Computed values

When dissociation of the tert-butyl group from Y(tBu)Cl₂ in the gas phase, yielding YCl₂ + tBu is calculated with CCSD(T)//ωB97X-D3(BJ) (remark: not checked against measurements), the BDE at 0 K is 2.59 eV. When Ti-alloyed polar Pca2₁ HfO₂ with Ti on 12.5% of cation sites (biaxially strained (-2%) (001) film, single Hf₂₈Ti₄O₆₄ SQS, coherent polarization reversal through the tetragonal structure) is calculated with DFT-r2SCAN (remark: the same calculation in r2SCAN+rVV10 missed its lab check; the tetragonal structure is distorted; real films switch at far lower fields), the intrinsic coercive field for forward switching, from the steepest slope of the energy path is 14.4 MV/cm and the intrinsic coercive field from the maximum slope of the switching path, backward is 24.8 MV/cm. We ran HISS on interstitial O in amorphous In-Ga-Zn oxide (In:Ga:Zn = 10:1:1) (at a site where it rests at charge 0 as a peroxide ion, with O bonded to In at 2.17 Å, In at 2.21 Å, and O bonded to In at 2.16 Å, In at 2.24 Å) (remark: a learned potential made the glass; not checked against measurements, and a related check on crystals missed; a single hole may be bound too weakly; one site in one model; includes a lasting rearrangement of the glass) and found that its (0/-1) thermodynamic transition level below the conduction band edge is 0.08 eV and its (0/-1) thermodynamic transition level above the valence band edge is 2.87 eV. When SiH₃ adsorbed on Ir(111) precovered with 2.5 Me-amd per nm² (1.61 nm² cell, Me-amd: N,N'-dimethylacetamidinate) is calculated with rev-vdW-DF2 (remark: a bond is so stretched that an adsorbate may be little more than its pieces), the minimum adsorbate–surface Si–Ir distance is 2.33 Å, the minimum adsorbate–surface H–Ir distance is 1.62 Å and the r(Si–H) within the adsorbate is 1.51 Å. When titanium-doped 4H-SiC (P6_3mc) with [Ti_Si] = 7.6×10²⁰ cm⁻³ (1.56% of that sublattice) (ordered neutral k-site dopants, 4 C neighbors, undoped-host lattice (r2SCAN), site sym. 3m, w/o SOC) is calculated with HSE06 on r2SCAN geometries (remark: not checked against measurements), the calculated host E_g without dopants is 3.136 eV. When an unsupported Ø 0.77 nm nanowire with [111] axial orientation, made of cubic triniobium aluminide (Pm3̄n) (24 atoms per unit cell, composition Al₆Nb₁₈) is calculated with RPBE on rescaled r2SCAN geometries (remark: functionals differ widely on its moments), the maximum atomic magnetic moment is 0.13 μ_B, the minimum local magnetic moment (negative if antiparallel to the largest) is -0.02 μ_B and the summed site magnetic moments Σm_i per 24-atom cell is 1.05 μ_B. When the band of the antisymmetric C-H stretch of CH3 bonded to Si (the 3rd highest in wavenumber of 3 such; 2 modes per cell) at the reacting site after the step SiMe3(NMe2) → SiMe3* + NMe2* on bare GaN(10-10) (1.0 nm² cell) is calculated with r2SCAN+rVV10 (remark: the product may have lower forms), the ⟨d⟩ of the stretching bonds is 1.099 Å and the Cartesian interatomic force constant along the bond is 28.9 eV/Å². We ran r2SCAN+rVV10//rev-vdW-DF2 on the reaction Ru(CH2CHCHCH2)(PhEt)* → Ru(cyclo[C(CH2CH2)CHCHCHCHCH])(CH2CHCHCH2)* + H* on Ru(10-15) precovered with 11.8 H per nm² (1.69 nm² cell, PhEt: ethylbenzene) (remark: the same calculation in rev-vdW-DF2 missed its lab check on clean surfaces' barriers) and found that its transition-state energy relative to the gas-phase reactant is -2.39 eV. We ran r2SCAN on HSE06 geometries on silver at the zinc position paired with tin at the zinc position in zinc(II) oxide (charge +2, spin 1/2, about C1 symmetry, nucleus: Ag with 4 O at 2.03 to 2.51 Å, part of the defect and with the most spin) (remark: transition-metal guests' couplings missed their lab check; the orbital term is left out, and may be large) and found that its isotropic ¹⁰⁷Ag hf constant is 50.5 MHz and its ¹⁰⁷Ag dipolar hyperfine coupling T (A_∥ = a_iso + 2T) is 21.8 MHz. When an intermediate of the gas-phase silylation Ir(Me-amd)(CO)2 + Si2H6 → Ir(SiH3)(CO)2 + SiH3N(C(CH3)(NCH3))(CH3) (singlet, whose only reacting bonds are the old Ir-N and the new Ir-Si; Me-amd: N,N'-dimethylacetamidinate) is calculated with PBE0-D3(BJ)//ωB97X-D3(BJ) (remark: not checked against measurements), the ΔH(298 K) relative to separated reactants is -98.6 kJ/mol. When interstitial K in diamond cubic Si (Fd-3m) (charge +1) is calculated with HSE06 (partly with r2SCAN force constants) + T-matrix (remark: not checked against measurements), the lowest phonon resonance frequency (sharp or broad resonance) in the scattering phase shifts is 7.0 THz. We ran PBEsol on HSE06 geometries on a Si vacancy (charge +2; 5.3 Å into the 4H-SiC from the interface; nearest its centre are C at 0.5 Å, C at 1.6 Å and C at 1.6 Å) in a stack of SiO₂/4H-SiC(112̄0) (remark: atoms' shifts narrowly missed their lab check; one small model of the interface; atoms move off their sites) and found that its defect-induced initial-state C 1s core-level shift for one atom 0.5 Å from the defect center is 3.96 eV, its defect-induced C 1s BE shift without final-state effects (mean of 2 atoms 1.6 Å from the defect center) is 1.83 eV, its defect-induced initial-state C 1s core-level shift for one atom 1.7 Å from the defect center is 1.80 eV, its defect-induced initial-state Si 2p core-level shift for one atom 2.9 Å from the defect center is 1.20 eV, its defect-induced initial-state Si 2p binding-energy shift averaged over 2 atoms 3.0 Å from the defect center (lower-valued of 2 site types at that distance) is 0.81 eV and its defect-induced initial-state Si 2p binding-energy shift averaged over 2 atoms 3.0 Å from the defect center (higher-valued of 2 site types at that distance) is 0.91 eV.